{"compound": "single Cu atom on freestanding pristine monolayer WSe₂ in the 1H phase", "method": "HSE06+rVV10 on r2SCAN+rVV10 geometries", "remark": "not checked against measurements", "barrier to cross the sheet from its landing position [eV]": 2.36}
{"compound": "one Ca atom on free-standing monolayer h-BN with a 21.8° tilt boundary of pentagons and heptagons, with N-N bonds", "method": "RPBE on r2SCAN+rVV10 geometries", "remark": "not checked against measurements", "E_a for penetration of the sheet from above, from the landing site [eV]": 2.86, "bottom-to-top penetration barrier (E_b) from the as-landed adsorbed state [eV]": 3.98}
{"compound": "one Rh atom on a free-standing 1H-WS₂ monolayer with an S tetravacancy, two adjacent sites vacant in both the top and bottom faces", "method": "RPBE on r2SCAN+rVV10 geometries", "remark": "not checked against measurements", "barrier to cross the sheet from its landing position [eV]": 2.52}
{"compound": "single Pd atom on Se-deficient freestanding monolayer 1H-WSe₂, one Se atom removed from the top surface", "method": "r2SCAN+rVV10", "remark": "not checked against measurements", "E_a for penetration of the sheet from above, from the landing site [eV]": 5.26, "bottom-to-top penetration barrier (E_b) from the as-landed adsorbed state [eV]": 2.80}
{"compound": "single Fe atom on Se-deficient freestanding monolayer 1H-MoSe₂, one Se atom removed from the top surface", "method": "rev-vdW-DF2 on r2SCAN+rVV10 geometries", "remark": "not checked against measurements", "E_a for penetration of the sheet from above, from the landing site [eV]": 2.68, "bottom-to-top penetration barrier (E_b) from the as-landed adsorbed state [eV]": 0.79}
{"compound": "Mo adatom on a free-standing h-BN monolayer with a 21.8° 5-7 grain boundary with B-B bonds", "method": "HSE06+rVV10 on r2SCAN+rVV10 geometries", "remark": "not checked against measurements; assumes that the spin changes freely", "E_a for penetration of the sheet from above, from the landing site [eV]": 3.28, "bottom-to-top penetration barrier (E_b) from the as-landed adsorbed state [eV]": 3.11}
{"compound": "lone Ru atom on a substrate-free pristine 1T-SnS₂ single layer", "method": "r2SCAN+rVV10", "remark": "not checked against measurements; assumes that the spin changes freely", "barrier to cross the sheet from its landing position [eV]": 1.82}
{"compound": "one K atom on free-standing monolayer 1H-WSe2 with two neighbouring empty Se columns", "method": "HSE06+rVV10 on r2SCAN+rVV10 geometries", "remark": "not checked against measurements", "barrier to cross the sheet from its landing position [eV]": 1.92}